tetragonal BaAuGe<sub>3</sub> (#107); SevenNet-l3i5 (machine-learned potential); elastic constant C44: 16.12 GPa; highest zone-centre vibration of the computed cell: 167.0 cm⁻¹; Poisson's ratio (Hill average): 0.392; longitudinal speed of sound in a polycrystal: 3.134 km/s; transverse speed of sound in a polycrystal: 1.323 km/s; elastic Debye temperature: 155.1 K
rhombohedral Ga<sub>4</sub>AlN<sub>4</sub>As (#160); HSE12s; volume: 12.9 Å³/atom
tetragonal silicon arsenide (#107), on the lattice of GeAs; HSE; density of states within about 0.2 eV of the Fermi level: 0.195 states/eV per atom; mean Fermi velocity: 16.39 10⁵ m/s
orthorhombic Ca<sub>2</sub>PdNiZn (#44); PET-OMat-S (machine-learned potential); formation energy: -0.47 eV/atom